Calculated properties

r2SCAN meta-GGA run on TmZnIn (P63/mmc) finished: average DOS within approximately ±0.2 eV of the Fermi level = 1.893 states/eV per atom, degree of spin polarisation around EF = -74.97 %, maximum atom-resolved spin moment = 1.495 μB
DFT (PBEsol) run on YPd₂Al (P6₃/mmc, no. 194) finished: average DOS within approximately ±0.2 eV of the Fermi level = 0.560 states/eV per atom, Voigt–Reuss–Hill shear modulus = 41.74 GPa, isotropic Young's modulus in the Voigt–Reuss–Hill (VRH) scheme = 111.8 GPa, stiffness matrix element C11 = 183.3 GPa, stiffness matrix element C12 = 102.7 GPa, stiffness matrix element C13 = 80.02 GPa
DFT-LDA run on In₂GaPBi₂ (I-4m2, no. 119), [001]–[110] shear strain: +3.6% finished: average DOS within approximately ±0.2 eV of the Fermi level = 0.108 states/eV per atom, strain energy = 3.456 meV per atom, σ_shear = 1.029 GPa
r2SCAN+rVV10 run on TaNiB (Cmcm), at 4 GPa finished: average DOS within approximately ±0.2 eV of the Fermi level = 0.317 states/eV per atom
BEEF-vdW run on Nb₄GaC₂As (P-6m2, no. 187) finished: average DOS within approximately ±0.2 eV of the Fermi level = 0.371 states/eV per atom
DFT (PBEsol) run on AlTi₂NbN₄ (R3m, no. 160), in the unit cell of CrTi₂NbN₄ finished: average DOS within approximately ±0.2 eV of the Fermi level = 0.336 states/eV per atom
r2SCAN meta-GGA run on Ta₅Ag₃ (C2/m, no. 12), in the unit cell of Mo₅Ag₃ finished: average DOS within approximately ±0.2 eV of the Fermi level = 0.719 states/eV per atom
r2SCAN meta-GGA run on PbSb₃ (R-3m, no. 166) finished: average DOS within approximately ±0.2 eV of the Fermi level = 0.339 states/eV per atom
AM05 run on MoCo₃Si₅ (P3m1, no. 156) finished: average DOS within approximately ±0.2 eV of the Fermi level = 0.226 states/eV per atom
LAK run on ordered LuTe₀.₅S₀.₅ (R-3m, no. 166) finished: average DOS within approximately ±0.2 eV of the Fermi level = 0.304 states/eV per atom, Fermi-surface average of vF = 3.853 10⁵ m/s
r2SCAN+SOC run on Mo2IrO6 (P-3m1) (remark: not the ground state) finished: average DOS within approximately ±0.2 eV of the Fermi level = 0.178 states/eV per atom, maximum atom-resolved spin moment = 1.784 μB, max. abs. orbital moment on a single atom = 0.058 μB
DFT (PBEsol) run on YCu₂AlGa (I4mm, no. 107), at p = 5 GPa finished: average DOS within approximately ±0.2 eV of the Fermi level = 0.509 states/eV per atom